Calculated properties

Compound  Method  Remark  Resistance-area product [fΩ m²]  Mean electron reflectance [%]  Landauer conductance per unit area [×10¹⁵ S/m²]
hcp Ti (21-31) twin boundary  r²SCAN + Landauer transport  this method missed its lab check; may depend on the cell's size  3.40  67.3  0.1983